Compound  Case  Theory  Remark  Result
silicon vacancy close to the Si(001)/Si3N4 interface  3.8 Å on the Si side of interface 2, site bonded to 4 Si atoms  hybrid DFT (HSE06)  one site in one model  net magnetic moment (spin only) in charge state +1 1 μ_B; R_min(Si-Si) across the vacancy (charge +1) 2.59 Å; highest Hirshfeld atomic spin density, on Si, q = +1 0.39 μ_B
O vacancy with added F near the interface of Al2O3 on Al0.25Ga0.75N(0001)  0.8 Å inside the a-Al2O3 layer, measured from interface 1 with the Ga-face (0001) of Al0.25Ga0.75N  hybrid DFT (HSE06)  one site in one model  net magnetic moment (spin only) in charge state +1 0.00 μ_B; d_min of the F atom (bond to Al, q = +1) 1.9 Å; IAO charge of the F atom, charge state +1 -0.44 e
defect complex of an oxygen vacancy and an added hydrogen atom near the a-HfO2/a-InGaZnO4 heterointerface  distance from interface 1 into the amorphous InGaZnO4: 2.4 Å  hybrid DFT (HSE06)  one site in one model  net magnetic moment (spin only) in charge state +1 0.00 μ_B; d_min of the H atom (bond to In, q = +1) 1.737 Å; IAO charge of the H atom, charge state +1 -0.19 e
a-SiOₓ with x = 1.75 and one extra Zn atom  q = 0, mean over supercells  DFT (r2SCAN)  the glass is a bond-switching model  total magnetisation at the starting point of the migration path 0 μ_B; nearest-neighbour distance of Zn in the initial state of migration 3.53 Å; E_strain of the glass (initial state of migration) 0.01 eV
nitrogen-decorated oxygen vacancy close to the a-Al2O3/bixbyite-In2O3(001) interface  distance from interface 1 into the amorphous Al2O3: 5.2 Å  hybrid DFT (HSE06)  one site in one model  net magnetic moment (spin only) in charge state 0 1 μ_B; d_min of the N atom (bond to Al, q = 0) 1.865 Å; IAO charge of the N atom, charge state 0 -0.75 e; highest Hirshfeld atomic spin density, on N, q = 0 0.75 μ_B
free-standing 2H-MoTe2 monolayer with an Cr interstitial inside the layer  -  hybrid DFT (HSE06)  such sites, shapes and spins missed their lab check  total spin magnetisation (q = +2) 0.0 μ_B; Cr–Mo bond length to the nearest neighbor (q = +2) 2.39 Å; Bader charge of Cr for the defect in charge state +2 0.58 e; Cr–Mo bond length to the nearest neighbor (q = +1) 2.41 Å; Bader charge of Cr for the defect in charge state +1 0.63 e; total spin magnetisation (q = 0) 2 μ_B
O vacancy near the interface of SiO2 on the polar faces of 4H-SiC  depth 2.6 Å from interface 1 into amorphous SiO2, 4H-SiC Si face (0001), site bonded to 2 Si  hybrid DFT (HSE06)  one site in one model  net magnetic moment (spin only) in charge state 0 0.00 μ_B; R_min(Si-Si) across the vacancy (charge 0) 2.41 Å
V_O + 2 H near the amorphous SiO2/amorphous InGaZnO4 interface, model 2  distance from interface 2 into the amorphous SiO2: 1.8 Å  hybrid DFT (HSE06)  one site in one model  net magnetic moment (spin only) in charge state +1 1 μ_B; highest Hirshfeld atomic spin density, on H, q = +1 0.22 μ_B
O on Se's site in free-standing monolayer 2H-WSe2  -  hybrid DFT (HSE06)  such sites, shapes and spins missed their lab check  total spin magnetisation (q = 0) 0.0 μ_B; O–W bond length to the nearest neighbor (q = 0) 2.06 Å; Bader charge of O for the defect in charge state 0 -1.17 e
SiO2 on Si(001)  Si dangling bond (backed by three Si, a model of the Pb1 centre) with added O near the interface, 0.7 Å into the Si from interface 2  hybrid DFT (HSE06)  one site in one model; the passivant also bonds to other atoms; the defect moves or rebonds away from this site  net magnetic moment (spin only) in charge state 0 1 μ_B; d_min of the O atom (bond to Si, q = 0) 1.635 Å; IAO charge of the O atom, charge state 0 -0.88 e; highest Hirshfeld atomic spin density, on Si, q = 0 0.57 μ_B
N vacancy near the interface of Si3N4 on the polar faces of GaN  6.0 Å into the GaN from interface 2 (N-face (000-1) GaN against Si3N4), site bonded to 4 Ga  hybrid DFT (HSE06)  one site in one model  net magnetic moment (spin only) in charge state +2 1 μ_B; R_min(Ga-Ga) across the vacancy (charge +2) 3.52 Å; highest Hirshfeld atomic spin density, on Ga, q = +2 0.14 μ_B
N on S's site in free-standing monolayer WS2 (2H) under 4% biaxial tension  -  hybrid DFT (HSE06)  such sites, shapes and spins missed their lab check  total spin magnetisation (q = -1) 0.0 μ_B; N–W bond length to the nearest neighbor (q = -1) 2.03 Å; Bader charge of N for the defect in charge state -1 -1.32 e
V_O + 2 H near the a-Al2O3/a-InGa3Zn2O8 interface  distance from interface 2 into the amorphous Al2O3: 0.4 Å  hybrid DFT (HSE06)  one site in one model  net magnetic moment (spin only) in charge state +2 0.00 μ_B
silicon vacancy close to the Si(001)/HfO2 interface  4.6 Å into the silicon beneath its HfO2-covered top (001) surface (interface 1), position bonded to 4 Si  hybrid DFT (HSE06)  one site in one model; the defect moves or rebonds away from this site  net magnetic moment (spin only) in charge state -1 1 μ_B; R_min(Si-Si) across the vacancy (charge -1) 2.41 Å; highest Hirshfeld atomic spin density, on Si, q = -1 0.41 μ_B
one H atom on free-standing monolayer h-BN with a four-atom hole (one N and its three neighbours) whose 6 rim atoms are replaced by O  at the saddle point for passage through the sheet  HSE06-D3(BJ) on r2SCAN+rVV10 geometries  -  magnetic moment from the integrated net spin density 1 μ_B; theoretical band gap at Γ for a periodic sheet of 68 atoms 5.06 eV
N-for-S substitution in a freestanding monolayer of GaS  -  hybrid DFT (HSE06)  such sites, shapes and spins missed their lab check  total spin magnetisation (q = +1) 0.0 μ_B; N–Ga bond length to the nearest neighbor (q = +1) 1.79 Å; Bader charge of N for the defect in charge state +1 -1.57 e; total spin magnetisation (q = 0) 1 μ_B; N–Ga bond length to the nearest neighbor (q = 0) 1.94 Å; Bader charge of N for the defect in charge state 0 -1.30 e